Simulation summary

Crystal, Symmetry, Case, Theory, {001} Wulff area fraction [%]
Hg4MnIn2Te8, "I-4m2, #119", face: (0 0 1), r²SCAN+rVV10, 0.0